Simulation summary

- LaCrAs2 (space group R-3m): r2SCAN meta-GGA computed band-gap energy 0.00 eV
- Ba2PdPtO6 (space group P-3m1): r2SCAN meta-GGA nearest-neighbour bond length d(Pd–O) 2.02 Å, nearest-neighbour bond length d(Pt–O) 2.03 Å, nearest-neighbour bond length d(Ba–O) 2.85 Å
- YPt2GaAl (space group I-4m2): r2SCAN meta-GGA ⟨V_Bader⟩(Y) 15.3 Å3, ⟨V_Bader⟩(Pt) 28.4 Å3, ⟨V_Bader⟩(Ga) 13.9 Å3, ⟨V_Bader⟩(Al) 6.5 Å3
- La2Y4Sb3N2 (space group I4/mmm): r2SCAN+rVV10 V_zz(N) 0.21 ×10²¹ V/m², N quadrupolar asymmetry parameter η_Q 0.00, magnitude of e²qQ/h at the N site 0.102 MHz, highest nuclear quadrupole resonance frequency of nitrogen 0.076 MHz
- V2MoB4 (space group Immm): r2SCAN meta-GGA ⟨V_Bader⟩(V) 8.9 Å3, ⟨V_Bader⟩(Mo) 11.2 Å3, ⟨V_Bader⟩(B) 8.2 Å3
- RbTlSnBr4 (space group I4mm): r2SCAN+rVV10 electron density-of-states effective mass 1.1 m_0, effective DOS N_c (T = 300 K) 3e+19 cm⁻³, spacing of the two lowest CBs 0.00 eV, effective mass of a hole (m*_h) 0.15 m_0, effective hole mass for density of states calculations 0.58 m_0, 300 K effective density of valence-band states N_V 1.1e+19 cm⁻³
- Na2CaNpSe4 (space group P2/m): r2SCAN+rVV10 shifted to the HSE06 gap RI at 589 nm (39° from the c axis) 2.37, n_b(589 nm) 2.60, principal refractive index at 589 nm (19° from a) 2.64
- C10H9CuN3O6PV (space group P-1): r2SCAN+rVV10 shifted to the HSE06 gap RI (long-wavelength limit) 1.86, electronic contribution to the dielectric constant 3.46, refractive index at 589 nm 1.92, double refraction at long wavelengths 0.353, birefringence at 589 nm 0.398, V-number 20
- Fr3Am2Cl8 (space group P-1): r2SCAN+rVV10 computed E_g (insulating spin channel) 5.20 eV
- CeSbTe (space group P4/nmm): r2SCAN+rVV10 elastic constant C11 112 GPa, elastic constant C12 52.6 GPa, elastic constant C13 28.5 GPa, elastic constant C33 97.4 GPa, elastic constant C44 30.6 GPa, elastic constant C66 64.4 GPa
- Sc2HfAuN (space group P4/mmm): r2SCAN meta-GGA volume-normalised absorption cross-section of a small spherical particle in water over 400–700 nm 15 μm²/μm³, volume-normalised absorption cross-section of a small spherical particle in water over 700–1350 nm 6.2 μm²/μm³
- CrMnGaC (space group P6_3mc): r2SCAN meta-GGA largest magnetic moment from the spin density integrated over an atomic sphere 2.75 Bohr magnetons, average spin splitting in the highest 1 eV of occupied states 0.011 eV, average spin splitting within 1 eV above the conduction band minimum 0.010 eV, maximum current spin polarization 0.0 %, energy of the lowest competing magnetic order relative to the lowest altermagnetic order 4.3 meV per magnetic atom
- PdRhO4 (space group P2_1/c): r2SCAN meta-GGA average QTAIM charge of Pd 1.56 e, average QTAIM charge of Rh 1.72 e, average QTAIM charge of O -0.82 e
- La8PdSn2 (space group C2/m): r2SCAN meta-GGA real part of the dielectric function at 633 nm -3.7, imaginary part of the dielectric constant at a wavelength of 633 nm 19
- Li4UO5 (space group I4/m): r2SCAN meta-GGA V_zz(Li) -0.05 ×10²¹ V/m², Li quadrupolar asymmetry parameter η_Q 0.95, magnitude of e²qQ/h at the Li site 0.048 MHz, highest nuclear quadrupole resonance frequency of lithium 0.027 MHz, V_zz(U) -7.71 ×10²¹ V/m², U quadrupolar asymmetry parameter η_Q 0.00
- Ca2Mg2Ni15 (space group R-3m): r2SCAN + SOC magnetic anisotropy constant K 0.92 MJ/m³, anisotropy energy E_ani 0.093 meV per magnetic atom, magnetocrystalline anisotropy field μ₀H_A 6.7 T, hardness parameter κ 3.14, theoretical maximum energy product 23 kJ/m³, spin-only saturation magnetization μ₀M_s 0.34 T